Q: What does HSE06 on r2SCAN geometries (VASP) give for Si_Ga at the (111) intrinsic stacking fault in GaP (No. 216) (q = +1, with respect to the same defect in the bulk on the polar fault's low-energy side) (remark: not checked against measurements; uncertain by about 0.005 eV from the potential step across the fault)?
A: The site energy at 0.4 Å from the fault center toward the cation face (hexagonal stacking) is 0.006 eV, the site energy at 2.8 Å from the fault center toward the anion face (hexagonal stacking) is 0.021 eV and the relative energy of the site with local cubic stacking 3.6 Å from the fault midplane on the cation-face side is -0.012 eV.

Q: What does r2SCAN meta-GGA give for a Ga atom (bonded to 4 O; 3.20 Å from the defect) at interstitial H (charge -1; as H on metal; nearest metals Zn at 1.7 Å, Zn at 1.7 Å, Ga at 2.5 Å, Zn at 3.0 Å and Ga at 3.2 Å) in amorphous In-Ga-Zn oxide (In:Ga:Zn = 1:1:2) (remark: not checked against measurements; a learned potential made the glass; usually not the lowest form at this charge; without the cell's charged background, about 0.2 eV higher per unit of positive charge; with the core hole its sign may differ)?
A: The initial-state Ga 1s core-level binding energy shift relative to the Ga average in the defect-free film is 0.25 eV and the ΔEB(Ga 1s, initial state) with respect to the same site in the defect-free cell is -0.03 eV.

Task: estimate the transition-state theory with Eckart tunneling on ωB97M-V//ωB97X-D3(BJ) result for the ligand-exchange pathway from WO2Cl2 + Si2H6 to WH(O)2Cl + SiH3SiH2Cl in the gas phase (remark: not checked against measurements).
Answer: log10(k∞/k_coll) at 100 °C -19.5, log10(k∞/k_coll) at 200 °C -16.5, log10(k∞/k_coll) at 300 °C -14.5 and log10(k∞/k_coll) at 400 °C -13.1

Task: estimate the r2SCAN meta-GGA result for an O atom (bonded to 4 In; 2.67 Å from the defect) at an O vacancy holding one H (charge +1; as H on metal; the missing O was bonded to 4 In; nearest metals In at 2.0 Å, In at 2.4 Å, In at 2.5 Å, In at 2.6 Å and In at 3.2 Å) in amorphous indium-gallium oxide (3:1 In:Ga) (remark: such values missed their lab check; a learned potential made the glass).
Answer: ¹⁷O NMR quadrupolar coupling parameter C_Q -2.90 MHz and electric-field-gradient (EFG) asymmetry η 0.70

Q: What does DD-r2SCAN give for H_i in InP (ground-state configuration in each charge state)?
A: The (+1/-1) thermodynamic transition level above the valence band edge is 1.29 eV, the pressure coefficient of the energy separation from the VBM up to the (+1/-1) level is -40 meV/GPa and the pressure coefficient of the energy separation from the (+1/-1) level up to the CBM is 128 meV/GPa.

Task: estimate the r2SCAN+rVV10 result for Ta(NtBu)(NEt2)3 adsorbed on bare W(110) (molecular adsorption, coverage 0.67 nm⁻²).
Answer: Bader net charge on the adsorbed molecule or its fragments -0.77 e and adsorption-induced work function change -1.89 eV

Q: What does TASK give for LiRuIn2 (No. 225) (remark: not checked against measurements)?
A: The ballistic-limit conductance per cross-sectional area, current crossing the (001) plane is 0.772 ×10¹⁵ S/m², the ballistic-limit conductance per cross-sectional area, current crossing the (110) plane is 0.758 ×10¹⁵ S/m², the ballistic-limit conductance per cross-sectional area, current crossing the (111) plane is 0.745 ×10¹⁵ S/m² and the orientation-averaged ballistic conductance per unit area is 0.761 ×10¹⁵ S/m².

Q: What does rev-vdW-DF2//r2SCAN+rVV10 give for the reaction [CH3S]* + Hf(NMe2)4 → NMe2* + [CH3S]Hf(NMe2)3 (Hf(NMe2)4 = tetrakis(dimethylamido)hafnium) at a full inhibitor layer of methanethiol (bound by MeSH → CH3S* + ½ H2; 6.3 per nm²), less one molecule per cell, on clean Ru(0001) (A = 1.57 nm² per cell) (remark: not checked against measurements)?
A: The reaction energy from the separated reactants to the separated products is 1.57 eV.

Task: estimate the scalar-relativistic LDA result for the S + Cl system (two neutral atoms in free space) (lowest-energy electronic solution found, vs. two non-interacting atoms) (remark: not checked against measurements).
Answer: V(r = 1 Å) 72.20 eV, V(r = 1.1 Å) 43.54 eV, V(r = 1.2 Å) 24.94 eV, V(r = 1.3 Å) 13.16 eV, V(r = 1.4 Å) 5.809 eV and V(r = 1.5 Å) 1.305 eV

Q: What does r2SCAN+rVV10 give for AlN(10-10) + 8.6 F/nm² (adsorbed on the bare surface) (surface area of 0.93 nm² per cell) (remark: a rebuilt layer, which a real surface needn't reach)?
A: The shift of the vacuum level from the unmodified surface, relative to the potential deep in the slab is 1.76 eV.

Task: estimate the HSE06 hybrid DFT result for free-standing 2H-WSe2 monolayer with an Ti interstitial inside the layer (remark: the same atoms are lower as another defect; not checked against measurements).
Answer: binding energy of the free neutral atom to the sheet (positive if bound) 0.94 eV

Q: What does transition-state theory with Eckart tunneling on PW6B95-D3(BJ)//ωB97X-D3(BJ) give for the gas-phase oxidative addition Ru(tmm)(CO)2 + SiH2Cl2 → Ru(SiH2Cl)(tmm)Cl(CO)2 (tmm: trimethylenemethane) (remark: the same calculation in ωB97M-V missed its lab check on rates; overstated, as the saddle lies below the reactants; may be far slower at low pressure; the pair may be trapped as a complex)?
A: The log10(k∞/cm³ molecule⁻¹ s⁻¹) at 100 °C is -14.0, the log10(k∞/cm³ molecule⁻¹ s⁻¹) at 200 °C is -14.4, the log10(k∞/cm³ molecule⁻¹ s⁻¹) at 300 °C is -14.6 and the log10(k∞/cm³ molecule⁻¹ s⁻¹) at 400 °C is -14.8.

Q: What does rev-vdW-DF2 on r2SCAN+rVV10 geometries give for one H2O molecule in Si28B24N54C8H10 model of amorphous SiBCN with 8 at.% hydrogen (lowest-energy interstitial site of one cell, centre 2.12 Å from the nearest pristine host atom, shortest contact with the host O···Si 1.86 Å) (remark: not checked against measurements; the glass is a bond-switching model; for the intact gas, which may also react with the glass)?
A: The solution energy (relative to the free gas, negative if bound) is -0.83 eV.

Task: estimate the PBE0-D3(BJ) on r2SCAN+rVV10 geometries result for one He atom in amorphous SiO2 of ordinary density, built by bond switching (at one cell's bottleneck, in a ring of 8 Si and 8 O atoms, centred 2.12 Å from the nearest atom of the undisturbed glass, closest contact He to O 2.34 Å) (remark: the same calculation in r2SCAN+rVV10 missed its lab check on average over such films; the glass is a bond-switching model).
Answer: permeation barrier (highest point on the lowest-barrier path through the glass, relative to the free gas) 0.20 eV and migration barrier from the lowest-energy site to the highest saddle point on the most favorable path through the glass 0.25 eV

Q: What does r2SCAN meta-GGA give for a Ga atom (neighbours O at 1.83, 1.91 and 2.01 Å; nearest metal Ga at 2.72 Å; 1.63 Å from the defect) with the most spin in its sphere at an O vacancy (charge +1; the missing O was bonded to 2 Ga and 1 Zn; nearest metals Ga at 1.6 Å, Ga at 1.8 Å, Zn at 2.5 Å, Ga at 3.0 Å and Zn at 3.3 Å) in amorphous gallium-zinc oxide (1:1 Ga:Zn) (remark: not checked against measurements; a learned potential made the glass; this method's Ga and In couplings were 30 to 70% too small in two measured radicals; the isotropic part lacks core polarization; this form is never the stable one in HSE06)?
A: The A_iso(⁶⁹Ga) is 2112 MHz, the ⁶⁹Ga hyperfine tensor principal component with the smallest absolute value is 2051 MHz, the principal value of A(⁶⁹Ga) with the second-largest magnitude is 2053 MHz and the principal ⁶⁹Ga hyperfine coupling constant of largest magnitude is 2232 MHz.

Q: What does RPBE//r2SCAN+rVV10 give for the reaction CoCp2 → CoC5H5* + C5H5* (CoCp2 = bis(cyclopentadienyl)cobalt) on clean Cu(111) (A = 0.88 nm² per cell) (remark: r2SCAN+rVV10 missed its lab check on barriers; a higher saddle may lie on the way)?
A: The barrier height measured from the adsorbed state is 2.14 eV and the ΔETS (vs. separated reactants) is 2.17 eV.

Q: What does optB88-vdW//r2SCAN+rVV10 give for aniline adsorbed on a-Ta2O5 (4.7 OH/nm²) (A = 1.27 nm² per cell) (remark: not checked against measurements; one patch of a glass that a learned potential made; the slab has a lower form)?
A: The adsorption energy of the intact molecule, negative when bound is -1.59 eV.

Task: estimate the r2SCAN+rVV10//rev-vdW-DF2 result for the reaction CH3N(CH3)CH2CH2NCH3* → CH3N(CH3)CH2CH2NCH2* + H* on Ni/Si-terminated NiSi(111) (remark: the same calculation in rev-vdW-DF2 missed its lab check).
Answer: intrinsic activation energy of the surface step, from the adsorbed reactant 0.77 eV

Q: What does RPBE give for Cu substituting for Ru at the Σ5 (310)[001] symmetric tilt grain boundary in RuAl with the CsCl structure (solute coverage of one atom per 0.84 nm²) (remark: not checked against measurements)?
A: The lowest segregation energy, referenced to a substitutional site in bulk RuAl (negative values favour segregation) is -0.05 eV.

Q: What does LAK ΔSCF on r2SCAN geometries give for an O atom (bonded to 2 Hf at 2.08 to 2.14 Å and 1 Ti at 2.08 Å; 2.5 Å from the defect's centre; 2.0 Å into the monoclinic HfO2(010) from the electrode's outer plane) at an O vacancy (2.0 Å into the monoclinic HfO2(010) from the electrode's outer plane) in a stack of m-phase HfO2(010) film between TiN(001) contacts with 3.7 added oxygen atoms per square nanometer (remark: atoms' shifts narrowly missed their lab check; one small model of the interface; a lower structure may be missing)?
A: The O 1s chemical shift relative to the same atom in the absence of the defect is 0.11 eV.

Q: What does binary-encounter-Bethe (BEB) theory on Hartree-Fock orbitals with an ωB97M-V threshold give for gaseous BO (name: boron monoxide) (remark: not checked against measurements)?
A: The 200 eV total electron ionisation (EI) cross-section is 2.53 Å², the 500 eV total electron ionisation (EI) cross-section is 1.55 Å² and the 1000 eV total electron ionisation (EI) cross-section is 0.962 Å².

Task: estimate the DD-RSH-CAM result for Ru on Li's site in ferroelectric LiNbO3 (R3c) (remark: this charge state isn't settled).
Answer: shortest Ru–O separation, defect charge +7 1.82 Å, displacement of Ru from the lattice site in charge state +7 0.33 Å, shortest Ru–O separation, defect charge +6 1.84 Å, displacement of Ru from the lattice site in charge state +6 0.36 Å, shortest Ru–O separation, defect charge +5 1.87 Å and displacement of Ru from the lattice site in charge state +5 0.29 Å

Q: What does ωB97M-V/SMD//B3LYP-D4 give for hydrolytic cleavage of the gallium–arsenic bond of the GaAs model compound Ga(OH)2(H2O)-AsH2 by H2O in an aqueous medium (1 further explicit water, in pure water, hydrolysis) (remark: this method missed its lab check; includes the metal's uptake of water; the metal may hold too few waters)?
A: The ΔEel(separated reactants → reactant complex) is -45.3 kJ/mol, the electronic energy of the first transition state relative to the separated reactants (3 H transfers) is 45.7 kJ/mol, the electronic energy of the intermediate relative to the separated reactants (with the bond whole and no new group other than water on the metal) is -11.2 kJ/mol, the electronic energy of the second transition state relative to the separated reactants (Ga-O forms and Ga-As breaks) is 16.8 kJ/mol and the product complex (PC) electronic energy relative to infinitely separated reactants is -20.8 kJ/mol.

Task: estimate the DD-r2SCAN result for Cr_Mg in MgO (ground-state configuration in each charge state) (remark: not checked against measurements).
Answer: relaxation volume for q = +1, EF at the VBM -0.7 Å^3 and relaxation volume in charge state +1 with the Fermi level at the conduction band minimum 9.6 Å^3

Q: What does HSE06-D3(BJ)//r2SCAN+rVV10 give for the reaction N-SiCl3* + N2H4 → N-SiCl2(NHNH2)* + HCl (co-reactant's ligand exchange; following N-H* + SiCl4 → N-SiCl3* + HCl; the grafted Si is bonded to one NH of the surface) on β-Si3N4(0001) with mixed NH2 (6.0 per nm²) and NH (6.0 per nm²) termination (A = 1.50 nm² per surface cell) (remark: r2SCAN+rVV10 missed its lab check on barriers)?
A: The ΔE‡ (from the adsorbed state) is 0.72 eV and the relative energy of the transition state (zero = separated reactants) is 0.08 eV.

Q: What does rev-vdW-DF2 give for CH3CH(CH3)NCHCNC(CH3)CH3 adsorbed on Si-terminated NiSi2(111) (remark: this method missed its lab check)?
A: The E_form (ref. CH4(g), NH3(g), H2(g)) is 6.99 eV.

Task: estimate the r2SCAN ΔSCF on r2SCAN+rVV10 geometries result for a C atom (bonded to 3 H and In; one of 2 alike) of gaseous (3-dimethylaminopropyl)dimethylindium (InMe2(dmp)) (isolated molecule) (remark: its lab check passed, but lacked some of these elements).
Answer: C 1s photoelectron peak position on a vacuum-referenced binding-energy scale calibrated with one experimental line 288.73 eV, ΔBE(C 1s) vs. gas-phase CH4 (reference C bonded to 4 H) -2.11 eV, C 1s initial-state shift vs. C bound to 4 H in CH4(g) -0.65 eV and final-state term of ΔBE(C 1s) vs. gas-phase CH4 (reference C bonded to 4 H) -1.46 eV

Task: estimate the r2SCAN-D4//ωB97X-D3(BJ) result for the gas-phase reaction MoH2Cp2 + HOSiH2OSiH2OH → MoH(OSiH2OSiH2OH)Cp2 + H2 (second reactant: a molecular model of a pair of neighbouring silanols; surface modeled: silica) (remark: not checked against measurements; a proton relay through the neighboring OH wasn't searched, and can be far lower).
Answer: enthalpy of the singlet transition state relative to the separated reactants at 298 K 136.3 kJ/mol

Task: estimate the ωB97X-D3(BJ) result for gaseous SiH2(OH)⁻ (singlet, anion of: dihydrido(hydroxo)silicon).
Answer: silicon–hydrogen distance (centre to ligand) 1.559 Å, interatomic distance d(Si-O) 1.758 Å, angle between two Si–H bonds 92 ° and angle between the Si–H and Si–O bonds 99 °

Task: estimate the B2GP-PLYP-D3(BJ)//ωB97X-D3(BJ) result for the removal of one bromine atom from an isolated WBr6 molecule to leave WBr5 (remark: not checked against measurements).
Answer: D_0 1.69 eV

Task: estimate the ωB97X-D3(BJ) result for gaseous TiCp2Me2 (name: bis(cyclopentadienyl)dimethyltitanium).
Answer: ZPE correction 6.659 eV

Q: What does r2SCAN meta-GGA give for the Al_Zr-H_i complex in monoclinic ZrO2 (No. 14) (charge -2, C1 symmetry, atom: the defect's Al, with 5 O as neighbours)?
A: The ωE (stiffest axis, all other atoms clamped) is 427 cm^-1, the single-atom vibrational frequency along the axis of intermediate stiffness with all other atoms frozen is 390 cm^-1 and the single-atom vibrational frequency in the softest direction with all other atoms frozen is 341 cm^-1.